Compound & Space group & System & Method & Remark & ¹⁷O A-tensor eigenvalue of smallest magnitude [MHz] & ¹⁷O A-tensor eigenvalue of intermediate magnitude [MHz] & ¹⁷O principal hyperfine coupling constant (largest in magnitude) [MHz] & Core-polarization contribution to the ¹⁷O isotropic hyperfine coupling constant [MHz] \\
\hline
monoclinic hafnium(IV) oxide & P2_1/c & complex of La incorporated on the Hf sublattice and S incorporated on the O sublattice (La_Hf–S_O), charge 0, spin 1/2, on the O site with 3 Hf at a mean 2.08 Å, about C1 symmetry, nucleus: O with 3 Hf at 2.06 to 2.24 Å and 1 S at 2.32 Å, 2.32 Å from the atom with the most spin & HSE06 & this charge is never the stable one & -8.66 & -9.52 & -159 & 42.9 \\